DFT results

w-AlN with 12.5% Hf and 4.17% compensating vacancies on the cation sublattice (stress-free, single Al₄₀Hf₆N₄₈ special quasirandom structure, collective polarization reversal through the hexagonal-BN-like intermediate) was studied in DFT (PBEsol) (remark: the same calculation in r2SCAN+rVV10 missed its lab check; real films switch at far lower fields), where its intrinsic coercive field from the maximum slope of the switching path, forward equals 15.9 MV/cm and its backward-switching intrinsic Ec, from the steepest gradient of the energy–polarization path equals 15.8 MV/cm.

Within r2SCAN+rVV10, polar Pca2₁ orthorhombic ZrO₂ (biaxial strain 0% in the (001) film plane, domain-wall-free polarization switching through the t-phase) (remark: this method missed its lab check; real films switch at far lower fields) is found to have an intrinsic coercive field from the maximum slope of the switching path, forward of 11.1 MV/cm and a backward-switching intrinsic Ec, from the steepest gradient of the energy–polarization path of 10.9 MV/cm.

In-doped wurtzite AlN with In on 16.7% of cation sites ((0001) layer under equibiaxial strain of 0%, one Al₄₀In₈N₄₈ special quasi-random cell, domain-wall-free polarity inversion through the h-BN-like layered structure) was studied in DFT (r2SCAN) (remark: the same calculation in r2SCAN+rVV10 missed its lab check; real films switch at far lower fields), where its intrinsic coercive field from the maximum slope of the switching path, forward equals 40.5 MV/cm and its backward-switching intrinsic Ec, from the steepest gradient of the energy–polarization path equals 40.3 MV/cm.

Within DFT (PBEsol), Ti-doped polar orthorhombic HfO₂ (Pca2₁) with Ti on 6.25% of cation sites (-2% biaxially strained (001) film, disorder represented by a single Hf₃₀Ti₂O₆₄ SQS, concerted polarization flip via Pbcm as the oxygens pass between cations from one side of their plane to the other) (remark: the same calculation in r2SCAN+rVV10 missed its lab check; real films switch at far lower fields) is found to have an intrinsic coercive field from the maximum slope of the switching path, forward of 19.7 MV/cm and a backward-switching intrinsic Ec, from the steepest gradient of the energy–polarization path of 19.4 MV/cm.

wz-AlN with B on 25% of all cation sites, ordered into alternate cation layers along c (Al₃₆B₁₂N₄₈ cell at zero stress, uniform ferroelectric switching through the h-BN-like structure) was studied in DFT (r2SCAN) (remark: the same calculation in r2SCAN+rVV10 missed its lab check; real films switch at far lower fields), where its intrinsic coercive field from the maximum slope of the switching path, forward equals 70.2 MV/cm and its backward-switching intrinsic Ec, from the steepest gradient of the energy–polarization path equals 65.7 MV/cm.

wurtzite GaN with 2.08% Be on the cation sublattice and 2.08% O on the anion sublattice (stress-free, single Ga₄₇BeN₄₇O special quasirandom structure, collective polarization reversal through the hexagonal-BN-like intermediate) was studied in DFT (PBEsol) (remark: the same calculation in r2SCAN+rVV10 missed its lab check; real films switch at far lower fields), where its intrinsic coercive field from the maximum slope of the switching path, forward equals 37.4 MV/cm and its backward-switching intrinsic Ec, from the steepest gradient of the energy–polarization path equals 37.1 MV/cm.

Within r2SCAN+rVV10, polar orthorhombic (Pca21) ZrO₂ with 12.5% Ce on the cation sites, the dopants filling adjacent cation planes in turn, normal to the b axis (homogeneous switching via polar/spacer layer exchange, stress-free Zr₂₈Ce₄O₆₄ cell) (remark: this method missed its lab check; real films switch at far lower fields) is found to have an intrinsic coercive field from the maximum slope of the switching path, forward of 6.1 MV/cm and a backward-switching intrinsic Ec, from the steepest gradient of the energy–polarization path of 6.2 MV/cm.

Within DFT (PBEsol), Al-substituted polar orthorhombic ZrO₂ with Al on 6.25% of cation sites and 1.56% of the O sites vacant to compensate it (+2% biaxially strained (111) film, disorder represented by a single Zr₃₀Al₂O₆₃ SQS, concerted polarization flip via Pbcm as the oxygens pass between cations from one side of their plane to the other) (remark: the same calculation in r2SCAN+rVV10 missed its lab check; the polar phase is strongly distorted; real films switch at far lower fields) is found to have an intrinsic coercive field from the maximum slope of the switching path, forward of 13.5 MV/cm and a backward-switching intrinsic Ec, from the steepest gradient of the energy–polarization path of 14.8 MV/cm.

polar orthorhombic (Pca21) ZrO2 with Ca on 3.12% of the cation sites and compensating vacancies on 1.56% of the O sites ((111) film at -1% biaxial strain, one quasi-random Zr31CaO63 cell, uniform polarization reversal with oxygen crossing the cation planes, through Pbcm) was studied in r2SCAN+rVV10 (remark: this method missed its lab check; real films switch at far lower fields), where its intrinsic coercive field from the maximum slope of the switching path, forward equals 14.3 MV/cm and its backward-switching intrinsic Ec, from the steepest gradient of the energy–polarization path equals 14.5 MV/cm.

Within DFT (PBEsol), polar orthorhombic (Pca21) HfO₂ with 75% Zr on the cation sites, the dopants filling adjacent cation planes in turn, normal to the b axis (unstressed, Zr₂₄Hf₈O₆₄ simulation cell, uniform polarization switching through a tetragonal intermediate structure) (remark: the same calculation in r2SCAN+rVV10 missed its lab check; real films switch at far lower fields) is found to have an intrinsic coercive field from the maximum slope of the switching path, forward of 12.5 MV/cm and a backward-switching intrinsic Ec, from the steepest gradient of the energy–polarization path of 12.5 MV/cm.

polar Pca2₁ HfO₂ with cation-site fractions of 6.25% Ca and 6.25% Mo (zero stress, single Hf₂₈Ca₂Mo₂O₆₄ SQS, homogeneous polarization switching via Pbcm, O ions crossing the cation planes) was studied in DFT (LDA) (remark: the same calculation in r2SCAN+rVV10 missed its lab check; real films switch at far lower fields), where its intrinsic coercive field from the maximum slope of the switching path, forward equals 18.2 MV/cm and its backward-switching intrinsic Ec, from the steepest gradient of the energy–polarization path equals 18.0 MV/cm.

wurtzite Al0.75Sc0.25N with O on 12.5% of the anion sites and compensating vacancies on 4.17% of the cation sites (stress-free, one quasi-random Al34Sc12N42O6 cell, uniform polarization reversal through the layered hexagonal structure) was studied in DFT (LDA) (remark: the same calculation in r2SCAN+rVV10 missed its lab check; real films switch at far lower fields), where its intrinsic coercive field from the maximum slope of the switching path, forward equals 14.5 MV/cm and its backward-switching intrinsic Ec, from the steepest gradient of the energy–polarization path equals 11.6 MV/cm.

La-doped wurtzite AlN with La on 16.7% of cation sites ((0001) layer under equibiaxial strain of 0%, one Al₄₀La₈N₄₈ special quasi-random cell, domain-wall-free polarity inversion through the h-BN-like layered structure) was studied in DFT (r2SCAN) (remark: the same calculation in r2SCAN+rVV10 missed its lab check; real films switch at far lower fields), where its intrinsic coercive field from the maximum slope of the switching path, forward equals 41.4 MV/cm and its backward-switching intrinsic Ec, from the steepest gradient of the energy–polarization path equals 40.9 MV/cm.

Within DFT (LDA), cation–anion codoped Pca2₁ HfO₂ (Sc on 12.5% of cation sites, F on 6.25% of anion sites) (stress-free, one SQS (Hf₂₈Sc₄O₆₀F₄), homogeneous switching, polar layers become spacers and spacers become polar) (remark: the same calculation in r2SCAN+rVV10 missed its lab check; another path to the same state is lower; real films switch at far lower fields) is found to have an intrinsic coercive field from the maximum slope of the switching path, forward of 23.8 MV/cm and a backward-switching intrinsic Ec, from the steepest gradient of the energy–polarization path of 13.6 MV/cm.

Sc-doped wurtzite GaN with Sc on 25% of cation sites ((0001) layer under equibiaxial strain of +2%, one Ga₃₆Sc₁₂N₄₈ special quasi-random cell, domain-wall-free polarity inversion through the h-BN-like layered structure) was studied in DFT (r2SCAN) (remark: the same calculation in r2SCAN+rVV10 missed its lab check; real films switch at far lower fields), where its intrinsic coercive field from the maximum slope of the switching path, forward equals 23.9 MV/cm and its backward-switching intrinsic Ec, from the steepest gradient of the energy–polarization path equals 23.9 MV/cm.

Within DFT (LDA), Y,Ti-codoped polar orthorhombic (Pca2_1) ZrO₂ with Y on 12.5% and Ti on 6.25% of the cation sites and compensating vacancies on 3.12% of the O sites (zero stress, single Zr₂₆Y₄Ti₂O₆₂ SQS, homogeneous polarization switching via Pbcm, O ions crossing the cation planes) (remark: the same calculation in r2SCAN+rVV10 missed its lab check; the polar phase is strongly distorted; real films switch at far lower fields) is found to have an intrinsic coercive field from the maximum slope of the switching path, forward of 16.6 MV/cm and a backward-switching intrinsic Ec, from the steepest gradient of the energy–polarization path of 22.5 MV/cm.